With HSE03+SOC, we obtain for Rh3Ni3Ru2Al8 (P4mm) (remark: doubtful: it includes the strain energy of another functional's geometry) a relative energy taking the P4/mmm atomic ordering with 50% unlike-species pairs as zero of -7.176 meV/atom.